{"formula": "the reactant complex of the gas-phase abstraction BBr3 + GeH3 → BBr2 + GeH3Br", "case": "doublet", "xc": "ωB97X-D3(BJ)", "boron–bromine distance for the bond that the reaction cleaves [Å]": 1.94, "Mayer bond index of the B-Br bond that the reaction cleaves": 1.25, "separation of the germanium and bromine atoms between which the reaction forms a bond [Å]": 3.22, "Mayer bond order (MBO) of the Ge–Br bond created during the reaction": 0.08}
{"formula": "the gas-phase ligand exchange BBr3 + SiCl4 → BBr2Cl + SiBrCl3", "xc": "ωB97X-D3(BJ)", "reacting B-Br bond length in reactant 1 [Å]": 1.89, "B–Br Mayer bond order in the first reactant (reacting bond)": 1.38, "Hirshfeld charge q_B in reactant 1 [e]": 0.09, "Si–Cl bond length (reacting bond, second reactant) [Å]": 2.02, "MBO of the reacting Si–Cl bond in reactant 2": 1.25, "charge on the silicon centre in the second reactant by Hirshfeld partitioning [e]": 0.34}